Crystal; Space group; Case; Method; Remark; CBM effective mass [m_0]
RbScTe₂; P6₃/mmc; -; PBEsol; -; 0.59
ZnHgTi₂O₆; R3; -; PBEsol; doubtful; 1.36
HgZnS2; Pna21; -; PBEsol; -; 0.08
Ti3Pt3Pb2Si; P3m1; -; PBEsol; doubtful: two programs disagree under PBEsol; 0.72
Sc₄Y₃N₇; R3m; -; r²SCAN; -; 0.22
PbCd₂SeTe₂; Cm; -; mBJ; -; 0.44
MgAg2SiS4; I-4; -; BEEF-vdW; -; 0.24
Rb₄AuICl₂; P2/m; -; PBEsol; doubtful; 0.71
MnNi₂O₆; P-31m; -; r²SCAN+rVV10; -; 1.10
ZrSn₂SSe₅; P3m1; -; rVV10; -; 0.43
Cs₂KNaOAt₂; Immm; -; PBEsol; -; 0.28
In₂GaAl₃Sb₆; C222; -; BEEF-vdW; -; 0.04
Li₂Mg₂InGaO₆; C2; -; SG4; -; 0.31
Cs₂CaS₂O₈; R-3m; -; mBJ; doubtful; 2.95
TiHfS3Se; P3m1; -; MS2; doubtful: the gap is so narrow that the bands may be inverted; 0.70
half-Heusler NbIrSn; -; -; v2-sregTM; -; 0.25
Cs₂HgClBr₃; Immm; -; r²SCAN; -; 0.56
AuCu₃O₂; P2; -; r²SCAN+rVV10; -; 1.29
HgMg₃STe₃; Amm2; -; r²SCAN+rVV10; -; 0.15
B₂CTe; I-42d; -; r²SCAN; -; 0.26
BeOsSi; I4mm; -; LAK; -; 0.53
NaCsSeO₄; I-4; -; PBEsol; -; 0.64
InAl₄Sb₅; Cm; -; PBEsol; doubtful; 0.21
CdPbTeO6; P312; -; BEEF-vdW; -; 0.18
LaYO₂H₂; P-4m2; m/n superlattice, m = 1, n = 1; r²SCAN; doubtful; 0.64
CaTc₂O₈; P-3m1; -; r²SCAN+rVV10; -; 1.80
Te₂As₂Se; R-3m; -; MGGAC; doubtful; 0.15
LiLaRhSb; F-43m; -; LDA; -; 0.43
TeSe₃O₈; Ama2; -; rVV10; -; 0.67
CsBaBr₃; R-3c; -; TASK; -; 0.88
Li₂Al₂Se₃Te; C2; -; PBEsol; -; 0.35
HfZrGe₂O₈; Cmmm; -; r²SCAN; -; 0.39